DFT results

At the r2SCAN level, an O atom (bonded to 4 Zn; 3.87 Å from the defect) at interstitial H (charge -1; as a hydroxyl; nearest metals Zn at 2.2 Å, Zn at 2.3 Å, Zn at 2.4 Å, Zn at 2.4 Å and Zn at 2.5 Å) in a-In-Zn-O (cation ratio In:Zn = 1:5) (remark: not checked against measurements; a learned potential made the glass; metals trap two of the electrons, and in HSE06 such forms are almost never as stable as charge +1; includes a lasting rearrangement of the glass; without the cell's charged background, about 0.2 eV higher per unit of positive charge; with the core hole its sign may differ) shows an initial-state oxygen 1s core-electron binding energy minus its mean value in the film without defects of -0.23 eV and an initial-state ΔBE(O 1s) vs. the same atom without the defect of -0.07 eV.